Simulation summary

We ran LAK on r²SCAN geometries on a Zn atom (neighbours O at 1.87, 1.87 and 2.08 Å; nearest metal Zn at 2.92 Å; 2.12 Å from the defect) at an O vacancy (charge +1; the missing O was bonded to 1 Ga and 2 Zn; nearest metals Ga at 1.8 Å, Zn at 2.1 Å, Zn at 2.1 Å, Zn at 3.2 Å and Zn at 3.5 Å) in amorphous phase of InGaZnO4 (3 K/ps quench) (remark: a learned potential made the glass; this form is never the stable one in HSE06) and found that its local s spin magnetization inside the PAW sphere is -0.003 electrons, its atomic p spin population (PAW sphere) is 0.007 electrons and its net spin of d character in the atom's projector augmented-wave sphere is 0.021 electrons.